Task: estimate the r2SCAN meta-GGA result for the (110) surface of Au5Cu4Ge (space group P4/mmm) (film thickness 8.8 Å).
Answer: ⟨dNN⟩ 2.640 Å, z_max − z_min of the slab's atomic positions 6.785 Å and shortest interatomic contact 2.596 Å

Q: What does HSE06 hybrid DFT give for the (010) surface of Cu2SiS2Se (space group Imm2) (22.0 Å film)?
A: The ⟨dNN⟩ is 2.196 Å, the z_max − z_min of the slab's atomic positions is 20.39 Å and the shortest interatomic contact is 2.073 Å.

Q: What does HSE06 hybrid DFT give for the (11-20) surface of Pb4CdS3Se2 (space group R3m) (film thickness 4.2 Å)?
A: The ⟨dNN⟩ is 2.679 Å, the z_max − z_min of the slab's atomic positions is 2.175 Å and the shortest interatomic contact is 2.598 Å.

Task: estimate the r2SCAN meta-GGA result for the (110) surface of LaAgZn2 (space group Fm-3m) (film thickness 9.7 Å).
Answer: ⟨dNN⟩ 2.894 Å, z_max − z_min of the slab's atomic positions 8.305 Å and shortest interatomic contact 2.786 Å

Q: What does r2SCAN meta-GGA give for the (100) surface of Fe5Co3 (space group I4/mmm) (4.0 Å film)?
A: The ⟨dNN⟩ is 2.375 Å, the z_max − z_min of the slab's atomic positions is 2.376 Å and the shortest interatomic contact is 2.346 Å.

Task: estimate the r2SCAN meta-GGA result for the (100) surface of ZrNiGe (space group P4/nmm) (film thickness 13.3 Å).
Answer: ⟨dNN⟩ 2.513 Å, z_max − z_min of the slab's atomic positions 11.82 Å and shortest interatomic contact 2.337 Å

Task: estimate the r2SCAN meta-GGA result for the (001) surface of TaCo2B4 (space group Immm) (film thickness 12.4 Å).
Answer: ⟨dNN⟩ 1.930 Å, z_max − z_min of the slab's atomic positions 10.64 Å and shortest interatomic contact 1.783 Å

Q: What does r2SCAN meta-GGA give for the (11-20) surface of CdInSbS (space group R3m) (film thickness 8.8 Å)?
A: The ⟨dNN⟩ is 2.589 Å, the z_max − z_min of the slab's atomic positions is 7.795 Å and the shortest interatomic contact is 2.478 Å.

Task: estimate the DFT (PBEsol) result for the (010) surface of SrAuP (space group Cmc21) (11.5 Å film).
Answer: ⟨dNN⟩ 2.598 Å, z_max − z_min of the slab's atomic positions 11.18 Å and shortest interatomic contact 2.342 Å

Task: estimate the r2SCAN meta-GGA result for the (11-20) surface of ordered In0.5Al0.5Te (space group R3m) (film thickness 10.1 Å).
Answer: ⟨dNN⟩ 2.758 Å, z_max − z_min of the slab's atomic positions 9.066 Å and shortest interatomic contact 2.615 Å

Task: estimate the HSE06 hybrid DFT result for the (10-10) surface of RbK2I3 (space group P-3m1) (film thickness 13.1 Å).
Answer: ⟨dNN⟩ 3.425 Å, z_max − z_min of the slab's atomic positions 11.73 Å and shortest interatomic contact 3.290 Å

Q: What does r2SCAN meta-GGA give for the (110) surface of Sc5PdGa4 (space group P4/mmm) (4.7 Å film)?
A: The ⟨dNN⟩ is 2.809 Å, the z_max − z_min of the slab's atomic positions is 2.713 Å and the shortest interatomic contact is 2.657 Å.

Task: estimate the r2SCAN meta-GGA result for the (110) surface of CaYPt2 (space group Fm-3m) (film thickness 9.7 Å).
Answer: ⟨dNN⟩ 2.873 Å, z_max − z_min of the slab's atomic positions 7.810 Å and shortest interatomic contact 2.839 Å

Task: estimate the DFT (PBEsol) result for a (110) slab of SrSiAs2 (film thickness ~10 Å, plane indexed on the ordered lattice, Bi replacing the outermost As atoms).
Answer: ⟨dNN⟩ 2.550 Å, thickness t measured between outermost atomic centres 9.620 Å and distance from a substituent to the closest unsubstituted atom of the slab 2.519 Å

Task: estimate the r2SCAN meta-GGA result for the (110) surface of TaWSi4 (space group P4/mmm) (film thickness 6.8 Å).
Answer: ⟨dNN⟩ 2.570 Å, z_max − z_min of the slab's atomic positions 4.628 Å and shortest interatomic contact 2.486 Å

Task: estimate the r2SCAN meta-GGA result for the (010) surface of MoNiP (space group Pnma) (film thickness 10.9 Å).
Answer: ⟨dNN⟩ 2.263 Å, z_max − z_min of the slab's atomic positions 9.229 Å and shortest interatomic contact 2.195 Å

Q: What does DFT (PBEsol) give for the (11-20) surface of Ir3Co (space group P-6m2) (4.0 Å film)?
A: The ⟨dNN⟩ is 2.426 Å, the z_max − z_min of the slab's atomic positions is 2.495 Å and the shortest interatomic contact is 2.271 Å.

Q: What does HSE06 hybrid DFT give for the (100) surface of Tl2MnSnTe4 (space group I-42m) (film thickness 12.6 Å) (remark: not the ground state)?
A: The ⟨dNN⟩ is 2.960 Å, the z_max − z_min of the slab's atomic positions is 11.61 Å and the shortest interatomic contact is 2.740 Å.

Q: What does DFT (PBEsol) give for the (010) surface of SmAsTe (space group Pnma) (film thickness 4.0 Å)?
A: The ⟨dNN⟩ is 2.714 Å, the z_max − z_min of the slab's atomic positions is 3.381 Å and the shortest interatomic contact is 2.450 Å.

Task: estimate the DFT (PBEsol) result for a (11-20) film of BaRhCu2 (about 8 Å thick (on the ordered crystal's own axes), with Ag for the outermost Cu).
Answer: ⟨dNN⟩ 2.636 Å, thickness t measured between outermost atomic centres 6.960 Å and distance from a substituent to the closest unsubstituted atom of the slab 2.555 Å

Task: estimate the r2SCAN meta-GGA result for the (001) surface of Rb2CrCl4 (space group I4/mmm) (film thickness 7.9 Å).
Answer: ⟨dNN⟩ 2.718 Å, z_max − z_min of the slab's atomic positions 4.867 Å and shortest interatomic contact 2.433 Å

Task: estimate the r2SCAN meta-GGA result for the (110) surface of anatase TiO2 (space group I4_1/amd) (film thickness 5.3 Å).
Answer: ⟨dNN⟩ 1.817 Å, z_max − z_min of the slab's atomic positions 4.364 Å and shortest interatomic contact 1.791 Å

Q: What does r2SCAN meta-GGA give for the (10-10) surface of Sc4AgZn2Al (space group R-3m) (6.8 Å film)?
A: The ⟨dNN⟩ is 2.809 Å, the z_max − z_min of the slab's atomic positions is 5.433 Å and the shortest interatomic contact is 2.702 Å.

Q: What does DFT (PBEsol) give for the (010) surface of Fe3PdNi6 (space group P2_1/m) (film thickness 8.1 Å)?
A: The ⟨dNN⟩ is 2.424 Å, the z_max − z_min of the slab's atomic positions is 6.466 Å and the shortest interatomic contact is 2.396 Å.

Q: What does r²SCAN+D3(BJ) give for an ultrathin sheet of ordered W0.5Mo0.5S1.5Te0.5 (space group Cm) (layer count 1)?
A: The ⟨dNN⟩ is 2.453 Å, the thickness t measured between outermost atomic centres is 3.495 Å, the a-axis lattice constant is 3.256 Å and the lattice parameter b is 5.615 Å.

Task: estimate the DFT (PBEsol) result for a (10-10) slab of Nb2IrAl3 (film thickness ~9 Å, plane indexed on the ordered lattice, Co replacing the outermost Al atoms).
Answer: ⟨dNN⟩ 2.580 Å, thickness t measured between outermost atomic centres 7.351 Å and distance from a substituent to the closest unsubstituted atom of the slab 2.411 Å

Q: What does DFT (PBEsol) give for a (100) film of Ir2CoNi (about 7 Å thick, with Fe for the outermost Co)?
A: The ⟨dNN⟩ is 2.510 Å, the thickness t measured between outermost atomic centres is 5.516 Å and the distance from a substituent to the closest unsubstituted atom of the slab is 2.547 Å.

Q: What does r2SCAN meta-GGA give for the (001) surface of Mg6Ga5Al (space group Immm) (film thickness 19.2 Å)?
A: The ⟨dNN⟩ is 2.865 Å, the z_max − z_min of the slab's atomic positions is 17.41 Å and the shortest interatomic contact is 2.819 Å.

Task: estimate the HSE06 hybrid DFT result for the (001) surface of trirutile ZnTa2O6 (film thickness 18.3 Å).
Answer: ⟨dNN⟩ 1.925 Å, z_max − z_min of the slab's atomic positions 17.89 Å and shortest interatomic contact 1.853 Å

Q: What does r2SCAN meta-GGA give for the (100) surface of Ti3MoGa2 (space group Cmmm) (6.4 Å film)?
A: The ⟨dNN⟩ is 2.704 Å, the z_max − z_min of the slab's atomic positions is 4.437 Å and the shortest interatomic contact is 2.668 Å.

Q: What does HSE06 hybrid DFT give for the (100) surface of ordered Mg0.5Zn0.5O (space group P4/nmm) (film thickness 7.5 Å)?
A: The ⟨dNN⟩ is 2.040 Å, the z_max − z_min of the slab's atomic positions is 5.952 Å and the shortest interatomic contact is 1.983 Å.

Q: What does r²SCAN+D3(BJ) give for a sheet of NbTi2SnS8 (space group C2) (1 layer)?
A: The ⟨dNN⟩ is 2.416 Å, the thickness t measured between outermost atomic centres is 2.869 Å, the a-axis lattice constant is 6.093 Å and the lattice parameter b is 7.059 Å.